Calculated properties

Calculations on Ra<sub>2</sub>AgF<sub>6</sub> in Cmce with r²SCAN yield a magnitude of the spin contribution to the silver magnetic moment in the presence of SOC of 0.56 μ_B and a total spin moment M<sub>spin</sub> with spin–orbit coupling (SOC) of 0.99 μB per formula unit.

Calculations on BaO₆PdSb in P312, trigonal with r²SCAN yield a magnitude of the spin contribution to the palladium magnetic moment in the presence of SOC of 0.25 μ_B and a total spin moment M<sub>spin</sub> with spin–orbit coupling (SOC) of 0.99 μB per formula unit.

Calculations on VCr<sub>2</sub>PtN in P4/mmm with r²SCAN yield a magnitude of the spin contribution to the vanadium magnetic moment in the presence of SOC of 0.00 μ_B, a magnitude of the spin contribution to the chromium magnetic moment in the presence of SOC of 2.16 μ_B and a total spin moment M<sub>spin</sub> with spin–orbit coupling (SOC) of 0.00 μB per formula unit.

Calculations on SrNiAu<sub>11</sub> in C2/m with r²SCAN yield a magnitude of the spin contribution to the nickel magnetic moment in the presence of SOC of 0.49 μ_B.

Calculations on Cs2Np2O7 in Pbam with r2SCAN+U yield a magnitude of the spin contribution to the neptunium magnetic moment in the presence of SOC of 0.86 μ_B.

Calculations on Pt<sub>2</sub>Cm<sub>2</sub>O<sub>7</sub> in Fd-3m with r²SCAN yield a Cm-site μ<sub>spin</sub> magnitude (incl. SO coupling) of 6.09 μ_B.

With r²SCAN, we obtain for La4FeSn8 in Pmm2 a magnitude of the spin contribution to the iron magnetic moment in the presence of SOC of 2.68 μ_B.

Calculations on Cs<sub>2</sub>MnPo<sub>2</sub>S<sub>6</sub> in P6<sub>3</sub>/mcm with r2SCAN+rVV10 yield a magnitude of the spin contribution to the manganese magnetic moment in the presence of SOC of 4.39 μ_B and a total spin moment M<sub>spin</sub> with spin–orbit coupling (SOC) of 4.97 μB per formula unit.

With r²SCAN, we obtain for Li<sub>6</sub>AmO<sub>6</sub> in R-3m a magnitude of the spin contribution to the americium magnetic moment in the presence of SOC of 2.97 μ_B.

Calculations on Sc<sub>3</sub>TaCo<sub>4</sub> in Pmmm with r²SCAN yield a magnitude of the spin contribution to the scandium magnetic moment in the presence of SOC of 0.29 μ_B, a magnitude of the spin contribution to the tantalum magnetic moment in the presence of SOC of 0.25 μ_B, a magnitude of the spin contribution to the cobalt magnetic moment in the presence of SOC of 1.23 μ_B and a total spin moment M<sub>spin</sub> with spin–orbit coupling (SOC) of 2.24 μB per formula unit.

Calculations on Ac<sub>2</sub>MnScS<sub>6</sub> in P2<sub>1</sub>/c with r²SCAN yield a magnitude of the spin contribution to the manganese magnetic moment in the presence of SOC of 3.68 μ_B.

With r²SCAN, we obtain for Fe2Pt in C2/m a magnitude of the spin contribution to the platinum magnetic moment in the presence of SOC of 0.45 μ_B and a total spin moment M<sub>spin</sub> with spin–orbit coupling (SOC) of 6.31 μB per formula unit.

Calculations on K<sub>2</sub>NaNpSe<sub>4</sub> in P2/m with r2SCAN+rVV10 yield a magnitude of the spin contribution to the neptunium magnetic moment in the presence of SOC of 2.42 μ_B and a magnitude of the spin contribution to the selenium magnetic moment in the presence of SOC of 0.12 μ_B.

Calculations on Rb<sub>3</sub>AmP<sub>2</sub>S<sub>8</sub> in P2<sub>1</sub> with r2SCAN+rVV10 yield a magnitude of the spin contribution to the americium magnetic moment in the presence of SOC of 5.68 μ_B and a total spin moment M<sub>spin</sub> with spin–orbit coupling (SOC) of 5.83 μB per formula unit.

Calculations on Cs3Cu2SnBr9 in P-3m1 with r2SCAN+rVV10 yield a magnitude of the spin contribution to the copper magnetic moment in the presence of SOC of 0.19 μ_B and a total spin moment M<sub>spin</sub> with spin–orbit coupling (SOC) of 0.64 μB per formula unit.

With r²SCAN, we obtain for Fe<sub>4</sub>IrGa in P4/mmm a magnitude of the spin contribution to the iridium magnetic moment in the presence of SOC of 0.83 μ_B and a total spin moment M<sub>spin</sub> with spin–orbit coupling (SOC) of 11.55 μB per formula unit.

Calculations on Mg<sub>5</sub>VI<sub>12</sub> in C2/m with r2SCAN+U+rVV10 yield a magnitude of the spin contribution to the vanadium magnetic moment in the presence of SOC of 2.69 μ_B.

Calculations on Mn<sub>2</sub>Pt<sub>9</sub>Cu in P4/mmm with r²SCAN yield a magnitude of the spin contribution to the manganese magnetic moment in the presence of SOC of 4.04 μ_B.

Calculations on Rb<sub>3</sub>Ba<sub>2</sub>NpTe<sub>6</sub> in C2/m with r2SCAN+rVV10 yield a magnitude of the spin contribution to the neptunium magnetic moment in the presence of SOC of 2.94 μ_B.

Calculations on FeZnSb<sub>2</sub> in P-3m1 with r²SCAN yield a magnitude of the spin contribution to the iron magnetic moment in the presence of SOC of 2.56 μ_B.

Calculations on Pu<sub>2</sub>BrCl<sub>4</sub> in R-3m with r2SCAN+U yield a magnitude of the spin contribution to the plutonium magnetic moment in the presence of SOC of 5.04 μ_B and a total spin moment M<sub>spin</sub> with spin–orbit coupling (SOC) of 10.71 μB per formula unit.

Calculations on NbPt₄V in Pmmm, orthorhombic with r²SCAN yield a magnitude of the spin contribution to the vanadium magnetic moment in the presence of SOC of 1.24 μ_B.

With r2SCAN+U, we obtain for CeY<sub>2</sub>NpO<sub>8</sub> in Pmmm a magnitude of the spin contribution to the neptunium magnetic moment in the presence of SOC of 1.06 μ_B and a total spin moment M<sub>spin</sub> with spin–orbit coupling (SOC) of 0.97 μB per formula unit.

With r²SCAN, we obtain for UNpN<sub>2</sub> in R-3m a magnitude of the spin contribution to the uranium magnetic moment in the presence of SOC of 0.93 μ_B and a magnitude of the spin contribution to the neptunium magnetic moment in the presence of SOC of 2.64 μ_B.

With r²SCAN, we obtain for UAl3 in Pm-3m a magnitude of the spin contribution to the uranium magnetic moment in the presence of SOC of 2.17 μ_B.

With r²SCAN, we obtain for Pd<sub>14</sub>PtAl in Amm2 a magnitude of the spin contribution to the platinum magnetic moment in the presence of SOC of 0.21 μ_B and a total spin moment M<sub>spin</sub> with spin–orbit coupling (SOC) of 3.09 μB per formula unit.

With r2SCAN+U, we obtain for MgFeIrO6 in P-31c a magnitude of the spin contribution to the iron magnetic moment in the presence of SOC of 3.94 μ_B, a magnitude of the spin contribution to the iridium magnetic moment in the presence of SOC of 0.60 μ_B and a total spin moment M<sub>spin</sub> with spin–orbit coupling (SOC) of 3.24 μB per formula unit.

With r²SCAN, we obtain for tetragonal lithium ytterbium fluoride a magnitude of the spin contribution to the ytterbium magnetic moment in the presence of SOC of 0.89 μ_B and a total spin moment M<sub>spin</sub> with spin–orbit coupling (SOC) of 0.92 μB per formula unit.

Calculations on Np<sub>2</sub>AsON in P3m1 with r²SCAN yield a magnitude of the spin contribution to the neptunium magnetic moment in the presence of SOC of 2.52 μ_B, a magnitude of the spin contribution to the arsenic magnetic moment in the presence of SOC of 0.17 μ_B, a magnitude of the spin contribution to the nitrogen magnetic moment in the presence of SOC of 0.18 μ_B and a total spin moment M<sub>spin</sub> with spin–orbit coupling (SOC) of 5.71 μB per formula unit.

With r²SCAN, we obtain for NbV<sub>6</sub>W<sub>2</sub> in P-1 a magnitude of the spin contribution to the vanadium magnetic moment in the presence of SOC of 0.71 μ_B.

With r2SCAN+U, we obtain for Rb<sub>2</sub>MnU<sub>3</sub>O<sub>12</sub> in R-3m a magnitude of the spin contribution to the manganese magnetic moment in the presence of SOC of 2.59 μ_B.

Calculations on TiPdAu<sub>6</sub> in C2/m with r²SCAN yield a magnitude of the spin contribution to the titanium magnetic moment in the presence of SOC of 0.34 μ_B and a total spin moment M<sub>spin</sub> with spin–orbit coupling (SOC) of 0.48 μB per formula unit.